DFT results

Q: What does r²SCAN+rVV10 give for CaWO4 (P2/c)?
A: The calculated energy gap is 3.8 eV.

Task: estimate the r²SCAN+rVV10 result for CsBiS2 (#166).
Answer: pressure derivative of the average refractive index (dn/dP) 9.63 10⁻³ per GPa, max. stress optical coefficient (SOC) 51.81 per TPa, maximum acousto-optic figure of merit M_2 for longitudinal waves 28.3 10⁻¹⁵ s³/kg and Brillouin figure (n⁷p²/ρv)_max 800.4 10⁻⁹ m² s/kg

Task: estimate the LDA result for LiMgCl3 (#146).
Answer: attenuation length at a wavelength of 30.4 nm from time-dependent DFT 348.2 nm, attenuation length at a wavelength of 58.4 nm from time-dependent DFT 12.7 nm, reflectance at a wavelength of 30.4 nm from time-dependent density functional theory 0.25 %, reflectance at a wavelength of 58.4 nm from time-dependent density functional theory 8.2 % and α⁻¹(30.4 nm)/α⁻¹(58.4 nm) 27.3

Q: What does r²SCAN, from the Fermi surface give for ScZrPdN (Cmcm)?
A: The average Drude plasma frequency is 2.98 eV.

Task: estimate the HSE06 result for ZnBe4S5 (#4).
Answer: calculated energy gap 4.8 eV

Task: estimate the r²SCAN result for HoCuAgIn (#129).
Answer: cell volume per atom 19 Å³ per atom

Q: What does HSE06 give for CuBO2 (#122)?
A: The calculated energy gap is 2.9 eV.

Q: What does scattering in proportion to the density of states in r²SCAN with spin-orbit coupling give for CaAuAs (#194) (temperature: 300)?
A: The S (undoped, T = 300 K, τ⁻¹ ∝ DOS) is 10 μV/K.

Q: What does r²SCAN give for La3As2Te (P-3m1)?
A: The 300 K resistivity of 8-nm-wide square nanowires calculated with the r²SCAN functional is 51.4 μΩ·cm.

Q: What does linear response in PBEsol give for C14 Laves phase ScTc2?
A: The electron-phonon coupling strength is 1.41.

Task: estimate the r²SCAN result for SrPbSiS4 (#62).
Answer: magnetic moment per atom 0.0 μB/atom

Q: What does r²SCAN, of the electrons alone, at long wavelengths give for PbBeGeO4 (#82)?
A: The n is 1.980 and the n_max − n_min is 0.036.